Compound  Space group  Case  Theory  dNN(Cr–O) at q = -2 [angstrom]
HfZrO4  P21  interstitial Cr, an ordered alloy  HSE06 hybrid DFT  2.00